Simulation summary

Li4Cu2PdO5 [Pmmm] by r²SCAN → net magnetization 0.00 μB per atom
TiOF2 [Amm2] by r2SCAN+U → net magnetization 0.00 μB per atom
tetragonal MnNi2Pt [P4/mmm, tetragonal] by GGA-PBE → net magnetization 1.23 μB per atom
Sr3Bi2Fe2O9 [Imm2] by r2SCAN+rVV10 → net magnetization 0.02 μB per atom
tetragonal CdGa2S4 [P-42c, tetragonal] by r²SCAN → net magnetization 0.00 μB per atom
tetragonal CrH4Li4O [I4/m, tetragonal] by r²SCAN → net magnetization 0.00 μB per atom
rhombohedral Se2W [R3m, rhombohedral] by GGA-PBE → net magnetization 0.00 μB per atom
trigonal CsLiO8Re2 [P-3m1, trigonal] by r²SCAN → net magnetization 0.00 μB per atom
tetragonal Cl5Cs2Ni [P4/mmm, tetragonal] by r²SCAN → net magnetization 0.00 μB per atom
laitakarite (Bi4Se3) by r2SCAN+rVV10 → net magnetization 0.00 μB per atom
hexagonal BeMoO4 [P63, hexagonal] by r²SCAN → net magnetization 0.00 μB per atom
orthorhombic Br5RbTl4 [Immm, orthorhombic] by rev-vdW-DF2 → net magnetization 0.00 μB per atom
V3AlC [Pm-3m] by r²SCAN → net magnetization 0.41 μB per atom
BaPt3ZnAl4 [Cmcm] by r2SCAN+rVV10 → net magnetization 0.00 μB per atom
triclinic CCl4S3 [P-1, triclinic] by r2SCAN+D4 → net magnetization 0.00 μB per atom
tetragonal CrH5Na4 [P4/nmm, tetragonal] by r²SCAN → net magnetization 0.00 μB per atom
monoclinic KO5V3 [P21, monoclinic] by r2SCAN+U → net magnetization 0.00 μB per atom
orthorhombic B2O4Pb [Pbcn, orthorhombic] by r²SCAN → net magnetization 0.00 μB per atom
cubic Ba2BiO6Ta [Fm-3m, cubic] by r2SCANh → net magnetization 0.00 μB per atom
orthorhombic AsCuLi2O4 [Pmn21, orthorhombic] by r²SCAN → net magnetization 0.00 μB per atom
tetragonal B4ReTa5 [P4/m, tetragonal] by GGA-PBE → net magnetization 0.00 μB per atom
rhombohedral KNbO2 [R-3m, rhombohedral] by r2SCAN+rVV10 → net magnetization 0.00 μB per atom
MnWI6 [R-3] by r2SCAN+U+rVV10 (remark: the magnetic order is undecided) → net magnetization 0.38 μB per atom
orthorhombic MgO7S2 [Cmcm, orthorhombic] by r²SCAN → net magnetization 0.00 μB per atom